DFT results

Within ωB97X-D3(BJ), gaseous Si(CF3)Cl3 (name: trichloro(trifluoromethyl)silane) is found to have a Si-C distance of 1.924 Å, a Si-Cl distance (center to ligand) of 2.013 Å, a C-Si-Cl angle of 108 degrees and a Cl-Si-Cl angle of 111 degrees. Within B3LYP-D4/C-PCM, the intermediate in the aqueous cleavage of the Si-C bond of Si(OH)3-CH3 (a cluster model of a low-k organosilicate) by two HF (3 further explicit waters, etchant at 1 mol/L, its parts already together, associative path; at this point: adduct) is found to have a Si-C distance (bond to the leaving group) of 1.871 Å, a Si-F distance (new bond) of 1.755 Å and an angle between the new bond and the bond to the leaving group of 91 degrees. gaseous SiEt(NMe2)⁻ (doublet, anion of: (dimethylamido)(ethyl)silicon) was studied in ωB97X-D3(BJ) (remark: more diffuse functions might bind the anion more; the ion is at best metastable), where its Si-C distance (center to ligand) equals 1.953 Å, its Si-N distance equals 1.819 Å and its C-Si-N angle equals 99 degrees. the transition state for Al(CH3)3 + cyclo[OSiH2OSiH2OSiH2] → Al(OSiH2OSiH2OSiH2CH3)(CH3)2 in the gas phase (singlet path; second reactant: a molecular model of a siloxane ring of three Si; surface modeled: silica) was studied in ωB97X-D3(BJ), where its Si-C distance (forming bond) equals 2.14 Å and its Si-C Mayer bond order (forming bond) equals 0.69. the second transition state in the aqueous oxidation of the Si-C bond of Si(OH)3-CH2SiH3 (a cluster model of SiC or SiCO) by H2O2 (3 further explicit waters, etchant at 1 mol/L, multistep oxidation; at this point: C-O forms, Si-C breaks, O-O breaks and H transfer) was studied in B3LYP-D4/C-PCM, where its Si-C distance (bond to the leaving group) equals 2.034 Å and its magnitude of the imaginary frequency equals 504 cm-1. Within ωB97X-D3(BJ), the product complex of the gas-phase ligand exchange Co(CH2CHCH2)(CO)3 + SiH3N(CH3)2 → Co(N(CH3)2)(CO)3 + SiH3CH2CHCH2 (singlet) is found to have a Si-C distance (bond that the reaction forms) of 1.89 Å and a Si-C Mayer bond order (bond that the reaction forms) of 1.01. Within B3LYP-D4/C-PCM, the first transition state in the aqueous cleavage of the Si-C bond of Si(OH)3-CH2Cl (a cluster model of a low-k film, as made or after a plasma) by F⁻ (3 further explicit waters, etchant at 1 mol/L, associative path; at this point: Si-F forms) is found to have a Si-C distance (bond to the leaving group) of 1.895 Å, a magnitude of the imaginary frequency of 117 cm-1, a Si-F distance (forming bond) of 2.194 Å and an angle between the forming bond and the bond to the leaving group of 77 degrees. Within ωB97X-D3(BJ), the product complex of the gas-phase reaction Ru(C2H5)Cp(CO)2 + SiCl(OSiH3)3 → RuCpCl(CO)2 + Si(OSiH3)3(CH2CH3) (singlet; second reactant: a molecular model of a chloride; surface modeled: silica) is found to have a Si-C distance (bond that the reaction forms) of 1.84 Å and a Si-C Mayer bond order (bond that the reaction forms) of 1.16.